Simulation summary

[r2SCAN meta-GGA] cubic C8 Ta1 Ti7 (Fm-3m, #225), isolated Si impurity (remark: it replaces C): solution enthalpy at the solid solubility limit = 3.02 eV, change in volume on solute incorporation = 10.5 Å³ per solute atom
[r2SCAN meta-GGA] tetragonal dinickel boride (I4/mcm, #140), isolated Al impurity (remark: it replaces Ni): solution enthalpy at the solid solubility limit = 0.32 eV, change in volume on solute incorporation = 3.1 Å³ per solute atom
[r2SCAN meta-GGA] hexagonal Ge3 Y5 (P6_3/mcm, #193), isolated As impurity (remark: it replaces Ge): solution enthalpy at the solid solubility limit = 0.22 eV, change in volume on solute incorporation = -2.6 Å³ per solute atom
[r2SCAN meta-GGA] eta-AuSn4 (Ccce, #68), isolated In impurity (remark: it replaces Sn): solution enthalpy at the solid solubility limit = 0.02 eV, change in volume on solute incorporation = -1.1 Å³ per solute atom
[r2SCAN meta-GGA] cubic Cu3 Mn1 (Pm-3m, #221), isolated Y impurity (remark: it replaces Mn): solution enthalpy at the solid solubility limit = 1.89 eV, change in volume on solute incorporation = 14.7 Å³ per solute atom
[r2SCAN meta-GGA] WC-type NbN (P-6m2), dilute In solute (remark: it replaces Nb): solution enthalpy at the solid solubility limit = 3.56 eV, change in volume on solute incorporation = 4.0 Å³ per solute atom
[r2SCAN meta-GGA] τ7-Fe2Al3Si3, dilute B_Si: solution enthalpy at the solid solubility limit = 0.47 eV, change in volume on solute incorporation = -7.6 Å³ per solute atom
[r2SCAN meta-GGA] B2 ScAl, isolated Cu impurity (remark: it replaces Al): solution enthalpy at the solid solubility limit = 0.19 eV, change in volume on solute incorporation = -2.4 Å³ per solute atom
[r2SCAN meta-GGA] tetragonal dimolybdenum nitride, dilute Zr_Mo: solution enthalpy at the solid solubility limit = 1.10 eV, change in volume on solute incorporation = 4.6 Å³ per solute atom
[r2SCAN meta-GGA] D03 Fe3Co (Fm-3m, #225), isolated Rh impurity (remark: it replaces Fe): solution enthalpy at the solid solubility limit = 0.06 eV, change in volume on solute incorporation = 4.6 Å³ per solute atom, impurity moment μ_imp = 0.9 Bohr magnetons
[r2SCAN meta-GGA] MoB-type tungsten monoboride, isolated Cu impurity (remark: it replaces W): solution enthalpy at the solid solubility limit = 1.22 eV, change in volume on solute incorporation = -1.8 Å³ per solute atom
[r2SCAN meta-GGA] Sc5S6 (C2/m), dilute La solute on Sc's site: solution enthalpy at the solid solubility limit = 0.90 eV, change in volume on solute incorporation = 18.7 Å³ per solute atom
[r2SCAN meta-GGA] hexagonal Ga3 Ti2 Zr3 (P6_3/mcm, #193), isolated Ni impurity (remark: it replaces Ga): solution enthalpy at the solid solubility limit = 0.67 eV, change in volume on solute incorporation = -4.5 Å³ per solute atom, impurity moment μ_imp = 0.3 Bohr magnetons
[r2SCAN meta-GGA] tetragonal Fe1 Pd2 (I4/mmm, #139), isolated Si impurity (remark: it replaces Fe): solution enthalpy at the solid solubility limit = 0.44 eV, change in volume on solute incorporation = 0.1 Å³ per solute atom
[r2SCAN+rVV10] 1T-titanium ditelluride, isolated Sn impurity (remark: it replaces Ti): solution enthalpy at the solid solubility limit = 0.78 eV, change in volume on solute incorporation = 14.8 Å³ per solute atom
[r2SCAN meta-GGA] orthorhombic In4 Pd1 Sr1 (Cmcm, #63), isolated Sc impurity (remark: it replaces Sr): solution enthalpy at the solid solubility limit = 0.72 eV, change in volume on solute incorporation = -15.5 Å³ per solute atom
[r2SCAN meta-GGA] CsCl-type rhodium aluminide, isolated In impurity (remark: it replaces Al): solution enthalpy at the solid solubility limit = 0.62 eV, change in volume on solute incorporation = 7.3 Å³ per solute atom
[r2SCAN meta-GGA] rocksalt zirconium carbide (Fm-3m, #225), isolated Co impurity (remark: it replaces C): solution enthalpy at the solid solubility limit = 3.43 eV, change in volume on solute incorporation = 10.2 Å³ per solute atom, impurity moment μ_imp = 1.4 Bohr magnetons
[r2SCAN meta-GGA] tetragonal C2 Si1 V5 (I4/mcm, #140), isolated Ba impurity (remark: it replaces V): solution enthalpy at the solid solubility limit = 8.70 eV, change in volume on solute incorporation = 15.3 Å³ per solute atom
[r2SCAN meta-GGA] hexagonal Al3 Hf5 N1 (P6_3/mcm, #193), isolated Nb impurity (remark: it replaces Hf): solution enthalpy at the solid solubility limit = -0.09 eV, change in volume on solute incorporation = -4.4 Å³ per solute atom
[r2SCAN meta-GGA] rutile-type iridium oxide, isolated Al impurity (remark: it replaces Ir): solution enthalpy at the solid solubility limit = 0.34 eV, change in volume on solute incorporation = -5.1 Å³ per solute atom
[r2SCAN meta-GGA] tetragonal As2 La1 Ru2 (I4/mmm, #139), isolated V impurity (remark: it replaces Ru): solution enthalpy at the solid solubility limit = 1.04 eV, change in volume on solute incorporation = 0.8 Å³ per solute atom, impurity moment μ_imp = 1.6 Bohr magnetons
[r2SCAN meta-GGA] cubic Al1 C4 Ti3 (Pm-3m, #221), isolated Sb impurity (remark: it replaces Al): solution enthalpy at the solid solubility limit = 2.01 eV, change in volume on solute incorporation = 6.0 Å³ per solute atom
[r2SCAN meta-GGA] cubic Er1 Mn1 Ni4 (F-43m, #216), isolated Ta impurity (remark: it replaces Er; 4f moments left out): solution enthalpy at the solid solubility limit = 0.34 eV, change in volume on solute incorporation = -7.7 Å³ per solute atom, impurity moment μ_imp = -0.3 Bohr magnetons
[r2SCAN meta-GGA] tetragonal YC2 (I4/mmm), dilute Al solute (remark: it replaces C): solution enthalpy at the solid solubility limit = 2.64 eV, change in volume on solute incorporation = 8.4 Å³ per solute atom, maximum binding energy between the solute and a neighbouring vacancy = 0.24 eV
[r2SCAN meta-GGA] Mg2NiRh5B2 (P4/mbm), dilute Cr solute (remark: it replaces Ni): solution enthalpy at the solid solubility limit = -0.14 eV, change in volume on solute incorporation = 3.6 Å³ per solute atom, impurity moment μ_imp = -2.7 Bohr magnetons
[r2SCAN meta-GGA] SrCo2Al9 (P6/mmm), dilute Ni solute (remark: it replaces Co): solution enthalpy at the solid solubility limit = -0.21 eV, change in volume on solute incorporation = 0.5 Å³ per solute atom
[r2SCAN meta-GGA] cubic tantalum carbide, isolated W impurity (remark: it replaces Ta): solution enthalpy at the solid solubility limit = 0.81 eV, change in volume on solute incorporation = -1.6 Å³ per solute atom
[r2SCAN meta-GGA] Nb2CS MAX phase, isolated Si impurity (remark: it replaces S): solution enthalpy at the solid solubility limit = 0.94 eV, change in volume on solute incorporation = 0.7 Å³ per solute atom
[r2SCAN meta-GGA] orthorhombic nickel germanide, isolated Bi impurity (remark: it replaces Ge): solution enthalpy at the solid solubility limit = 1.38 eV, change in volume on solute incorporation = 11.7 Å³ per solute atom
[r2SCAN meta-GGA] tetragonal Bi2 F2 O1 Sr2 Ti2 (I4/mmm, #139), isolated Si impurity (remark: it replaces Bi): solution enthalpy at the solid solubility limit = 1.70 eV, change in volume on solute incorporation = -10.0 Å³ per solute atom
[r2SCAN meta-GGA] HfB12 (Fm-3m), dilute Ca solute on Hf's site: solution enthalpy at the solid solubility limit = 0.39 eV, change in volume on solute incorporation = 4.6 Å³ per solute atom